Computed values

[r²SCAN+rVV10] WS2(0001) with a CaPtO3(010) overlayer: work of separation = 0.64 J/m², shortest distance across = 2.81 Å, interface dipole = -2.57 eV
[r²SCAN+rVV10] cubic GaN(110) with a Pt6Si5(001) overlayer (remark: this method failed a lab check: work of separation): work of separation = 2.49 J/m²
[r²SCAN+rVV10] P-3m1 Ta2C(01-11) on R-3m AgScO2(0001) (remark: this method failed a lab check: work of separation): work of separation = 2.56 J/m²
[r²SCAN+rVV10] Bi2Te3(0001) with an InTe(111) overlayer (remark: this method failed a lab check: work of separation): work of separation = 0.55 J/m²
[r²SCAN+rVV10] Au(111)/TiSi-terminated Mn5Si3-type Ti5Si3(10−11) (remark: this method failed its lab check): work of separation = 3.16 J/m², work of adhesion (at most twice the metal's surface energy) = 2.45 J/m², contact angle = 0 degrees
[r²SCAN+rVV10] La(001)/CrB-type TaB(111): work of separation = 3.02 J/m², work of adhesion (at most twice the metal's surface energy) = 1.68 J/m², contact angle = 0 degrees, spacing = 2.29 Å
[r²SCAN+rVV10] Sn2S3(001) with a TiRe(111) overlayer (remark: this method failed a lab check: work of separation): work of separation = 3.05 J/m²
[r²SCAN+rVV10] P-3m1 Pr2O2S(0001) on P63/mmc MoTe2(0001): work of separation = 0.38 J/m², shortest distance across = 3.16 Å, interface dipole = -0.09 eV
[r²SCAN+rVV10] PaAs2(001) with a LuPd(110) overlayer: work of separation = 1.90 J/m², shortest distance across = 2.55 Å, contact potential = -1.07 eV
[r²SCAN+rVV10] Pm-3m NbRh3(110) on R-3c LaAlO3(10-14) (remark: this method failed a lab check: work of separation): work of separation = 2.39 J/m²
[r²SCAN+rVV10] Co(0001)/rock salt-type VN(110): work of separation = 3.34 J/m², work of adhesion (at most twice the metal's surface energy) = 3.34 J/m², contact angle = 72 degrees, spacing = 1.79 Å
[r²SCAN+rVV10] P42/mnm IrO2(101) on P63/mmc Zr3Al3C5(0001): work of separation = 3.64 J/m², shortest distance across = 1.76 Å, contact potential = 2.61 eV
[r²SCAN+rVV10] LiTaO3(11-20) with a TiSb2(110) overlayer (remark: this method failed a lab check: work of separation): work of separation = 1.61 J/m²
[r²SCAN+rVV10] body-centered cubic W(111) with a LaB6(111) overlayer: work of separation = 3.00 J/m², shortest distance across = 2.05 Å, contact potential = -0.42 eV
[r²SCAN+rVV10] NbTe2(20-1) with a Cr(111) overlayer: work of separation = 1.65 J/m², shortest distance across = 2.56 Å, contact potential = -1.23 eV
[r²SCAN+rVV10] CuInS2(110) with a Pd2B(010) overlayer (remark: this method failed a lab check: work of separation): work of separation = 1.39 J/m²
[r²SCAN+rVV10] Rh(111)/shcherbinaite-type V2O5(001) (remark: this method failed a lab check: a work of adhesion's change between two substrates): work of separation = 0.93 J/m², work of adhesion (at most twice the metal's surface energy) = 0.93 J/m², contact angle = 131 degrees
[r²SCAN+rVV10] Sb2TeSe2(0001) with an AlAs(111)A overlayer: work of separation = 0.69 J/m², shortest distance across = 2.59 Å
[r²SCAN+rVV10] ε-GaSe(0001) with a MgSe2(100) overlayer: work of separation = 0.22 J/m², shortest distance across = 3.37 Å, interface dipole = 0.11 eV
[r²SCAN+rVV10] Ag3PSe4(010) with an AgCd2GaS4(010) overlayer: work of separation = 0.69 J/m², shortest distance across = 2.50 Å, interface dipole = 0.34 eV
[r²SCAN+rVV10] InSe(0001) [P-6m2] with a TaTe2(20-1) overlayer (remark: this method failed a lab check: work of separation): work of separation = 0.26 J/m²
[r²SCAN+rVV10] SnS(100) with a Ti5Te4(110) overlayer (remark: this method failed a lab check: work of separation): work of separation = 0.41 J/m²
[r²SCAN+rVV10] SrCu2O2(100) with a SmRh(110) overlayer (remark: this method failed a lab check: work of separation): work of separation = 1.70 J/m²
[r²SCAN+rVV10] Mg2Ge(111) with a Cr2AlC(0001) overlayer (remark: this method failed a lab check: work of separation): work of separation = 2.25 J/m²